First-principles data

Formula  Symmetry  System  Functional  Remark  Result
In4Ag3  I4/mmm, #139  +1.5% axial strain along [001] at fixed cross-section  r2SCAN  -  mean NN distance 3.022 angstrom; shortest In nearest-neighbour distance 2.975 angstrom; longest In bond length in the first coordination shell 3.406 angstrom
Ti4Si3Ge  P2/m, #10  under biaxial strain of +1% in the (001) plane, other dimensions fixed  PBE  -  mean NN distance 2.632 angstrom; shortest Ge nearest-neighbour distance 2.687 angstrom; longest Ge bond length in the first coordination shell 3.051 angstrom
PbO (lead(II) oxide)  P4/nmm, #129  at the lattice parameters of SnO  rev-vdW-DF2  -  mean NN distance 2.289 angstrom; ⟨d⟩ from the Pb site to its 4 NNs 2.289 angstrom
NaFeAs (sodium iron arsenide)  P4/nmm, #129  +2% axial strain along [001] at fixed cross-section  PBE  doubtful  mean NN distance 2.563 angstrom; shortest Na nearest-neighbour distance 3.000 angstrom; longest Na bond length in the first coordination shell 3.331 angstrom
NiCoSi2  P21, #4  at the lattice parameters of RuNiSi2  PBEsol  -  mean NN distance 2.373 angstrom; ⟨d⟩ from the Co site to its 13 NNs 2.618 angstrom
Sb2SeTe2  -  two-dimensional structure, ε_biax = +0.5% in plane  PBE  -  mean NN distance 3.013 angstrom; thickness t measured between outermost atomic centres 7.061 angstrom; shortest Sb nearest-neighbour distance 3.006 angstrom; longest Sb bond length in the first coordination shell 3.041 angstrom
WSi3C4  P3m1  +2.25% biaxial strain in the (0001) plane, other dimensions held  r2SCAN  -  mean NN distance 1.936 angstrom; shortest Si nearest-neighbour distance 1.902 angstrom; longest Si bond length in the first coordination shell 1.927 angstrom
Au3Pt  Pm-3m, #221  at the lattice parameters of Ru3Pt  PBE  -  mean NN distance 2.716 angstrom; ⟨d⟩ from the Au site to its 12 NNs 2.716 angstrom
PbSnCl4  -  sheet, on the lattice of PbSnBr4  PBE  -  mean NN distance 2.916 angstrom; thickness t measured between outermost atomic centres 2.872 angstrom; ⟨d⟩ from the Cl site to its 3 NNs 2.931 angstrom
SiCO4  P2, #3  under biaxial strain of +4.5% in the (001) plane, other dimensions fixed  PBEsol  -  mean NN distance 1.454 angstrom; shortest Si nearest-neighbour distance 1.623 angstrom; longest Si bond length in the first coordination shell 1.658 angstrom
MoNbSe3S  P3m1, #156  under biaxial strain of +3% in the (0001) plane, other dimensions fixed  PBE+D3(BJ)  -  mean NN distance 2.541 angstrom; shortest S nearest-neighbour distance 2.476 angstrom; longest S bond length in the first coordination shell 2.476 angstrom
Ga2In6Te3Se5  Pm, #6  under biaxial strain of +2% in the (001) plane, other dimensions fixed  r²SCAN+D3(BJ)  -  mean NN distance 2.654 angstrom; shortest Ga nearest-neighbour distance 2.523 angstrom; longest Ga bond length in the first coordination shell 2.683 angstrom
YSi2NbO8  I-4, #82  under biaxial strain of +1.5% in the (100) plane, other dimensions fixed  PBEsol  -  mean NN distance 1.749 angstrom; shortest Si nearest-neighbour distance 1.665 angstrom; longest Si bond length in the first coordination shell 1.678 angstrom
Pt4S4SeTe3  R3m, #160  at the lattice parameters of Sn4S4SeTe3  PBEsol  -  mean NN distance 2.495 angstrom; average first-shell bond length around the Pt site 2.525 angstrom
olivine-type CdLiPO4  -  -2.25% axial strain along [100] at fixed cross-section  PBEsol  -  mean NN distance 1.720 angstrom; shortest O nearest-neighbour distance 1.533 angstrom; longest O bond length in the first coordination shell 1.566 angstrom
BiNbLi2O6  R3, #146  +2% axial strain along [0001] at fixed cross-section  LDA  -  mean NN distance 2.003 angstrom; shortest Li nearest-neighbour distance 2.091 angstrom; longest Li bond length in the first coordination shell 2.303 angstrom